First-principles data

r2SCAN meta-GGA gives cubic Co7Si (Fm-3m) a nearest neighbours (Co–Co) of 2.48 Å and a nearest neighbours (Co–Si) of 2.48 Å.

r2SCAN meta-GGA predicts that Li3US4 (I4/mmm) has a nearest neighbours (U–S) of 2.50 Å and a nearest neighbours (Li–S) of 2.62 Å.

r²SCAN+U predicts that triclinic Bi3V16O32 (P1) has a nearest neighbours (V–O) of 1.76 Å and a nearest neighbours (Bi–O) of 2.22 Å.

r²SCAN+rVV10 gives orthorhombic Rb2Au2ZrTe4 (C222) a nearest neighbours (Au–Te) of 2.77 Å, a nearest neighbours (Zr–Te) of 2.77 Å and a nearest neighbours (Rb–Te) of 3.78 Å.

r2SCAN meta-GGA gives monoclinic La4Pd3Au5 (Pm) a nearest neighbours (Pd–Au) of 2.80 Å, a nearest neighbours (Au–Au) of 2.85 Å and a nearest neighbours (La–Pd) of 3.04 Å.

r²SCAN+rVV10 predicts that rhombohedral UBr2F (R3m) has a nearest neighbours (U–F) of 2.41 Å and a nearest neighbours (U–Br) of 3.10 Å.

r2SCAN meta-GGA predicts that W2NiB2 (Immm) has a nearest neighbours (B–B) of 1.85 Å, a nearest neighbours (Ni–B) of 2.09 Å and a nearest neighbours (W–B) of 2.32 Å.

r²SCAN+rVV10 gives monoclinic Rh2SeSBr2 (Cm) a nearest neighbours (Rh–S) of 2.31 Å, a nearest neighbours (Rh–Se) of 2.40 Å and a nearest neighbours (Rh–Br) of 2.59 Å.